DFT results

optB88-vdW//rev-vdW-DF2 run on NH2* adlayer on Sc–Si-terminated ScSi(010) (axis lengths c < a < b), surface cell area 1.16 nm² (remark: not checked against measurements; the surface itself rearranges) finished: mean formation energy per adsorbate at 8.6 per nm², against NH3(g) and H2(g) = -1.11 eV, mean formation energy per adsorbate at 10.3 per nm², against NH3(g) and H2(g) = -0.99 eV